Calculated properties

We ran r2SCAN on CuC2N8·H2O (space group C2/c) and found that its single-crystal elastic constant C46 is -10.9 GPa. When Zr₂CoIrSb₂ (space group Pm, No. 6) is calculated with r2SCAN, the effective mass of holes in the b direction is 0.68 m_e, the hole mass along the a-axis is 0.76 m_e and the effective mass of holes along c* is 8.3 m_e. We ran r2SCAN on MgCuAgAu (space group F-43m) and found that its reflectivity (450 nm) is 45 %, its reflectivity (550 nm) is 83 %, its reflectivity (633 nm) is 94 % and its reflectivity (650 nm) is 94 %. We ran HSE06 on K5CuTeS2 (space group P4/mmm) and found that its calculated minimum direct band gap is 2.73 eV, its calculated band-gap energy (incl. SOC) is 2.50 eV and its calculated lowest direct energy gap with spin–orbit effects is 2.66 eV.